According to PBE, a neutral N vacancy defect (Vac_N) in AlBN2 (space group P-4m2) (32-atom supercell, referenced to the pure elements) has an E_f of 3.95 eV.
At the PBE level, a neutral Sb vacancy defect (Vac_Sb) in ordered In0.5Al0.5P0.5Sb0.5 (space group Pmm2) (32-atom supercell, referenced to the pure elements) shows an E_f of 1.93 eV.
According to PBEsol, a neutral Cd vacancy in wurtzite CdS (space group P63mc) (36-atom cell, S-rich) has an E_f of 2.75 eV.
At the WC level, a neutral O interstitial (O_i) in diamond cubic elemental silicon (32-atom supercell, referenced to the pure elements) (remark: doubtful: it includes the strain energy of another functional's geometry) shows an E_f of -2.37 eV.
According to PBE, neutral Ni on the Si site (Ni_Si) in NiVSi (space group F-43m) (24-atom supercell, referenced to the pure elements) has an E_f of 0.83 eV.
At the PET-OMAD-S (machine-learned potential) level, a neutral N interstitial in Ag (space group Fm-3m) (27-atom cell, from the pure elements) shows an E_f of 3.23 eV.
At the MACE-MPA-0 (machine-learned potential) level, a neutral O vacancy (site 1 of 2) in SrCaAl2O6 (space group P4/mmm) (30-atom cell, from the pure elements) shows an E_f of -0.05 eV.
According to LDA, a neutral F interstitial (F_i) in phenacite-type trigermanium tetranitride (supercell of 28 atoms, under nitrogen-rich conditions) (remark: doubtful: it includes the strain energy of another functional's geometry) has an E_f of -1.14 eV.
According to PBEsol, a neutral In vacancy (site 2 of 2) in InAl2N3 (space group P3m1) (36-atom cell, from the pure elements) has an E_f of 5.33 eV.
According to PET-OMat-S (machine-learned potential), neutral Ge on the Si site (Ge_Si) in ordered Ge1.5Si1.5N4 (space group P-6) (28-atom supercell, referenced to the pure elements) has an E_f of 2.50 eV.
At the r2SCAN level, a neutral Zr vacancy defect (Vac_Zr) (next to 3 C and 3 N) in Zr2HfCN2 (space group P3m1) (24-atom supercell, referenced to the pure elements) shows an E_f of 4.74 eV.
According to r2SCAN, a neutral H vacancy defect (Vac_H) in rock-salt rubidium hydride (supercell of 32 atoms, under hydrogen-rich conditions) has an E_f of 0.99 eV.
According to PBEsol, neutral C on the N site (C_N) in Ti4C3N (space group R-3m) (32-atom supercell, referenced to the pure elements) has an E_f of 2.01 eV.
According to PBE, neutral Ge on the Sn site (Ge_Sn) (next to 4 Ge) in ordered Sn0.25Ge0.625Si0.125 (space group R3m) (32-atom supercell, referenced to the pure elements) has an E_f of -0.12 eV.
According to PET-MAD-S 1.6+D3(BJ) (machine-learned potential), a neutral Cd vacancy in CdHgSSe (space group P3m1) (36-atom cell, from the pure elements) has an E_f of 3.20 eV.
According to PBEsol, a neutral Ti vacancy defect (Vac_Ti) in ZnTiTe4 (space group P2/m) (24-atom supercell, referenced to the pure elements) has an E_f of 2.90 eV.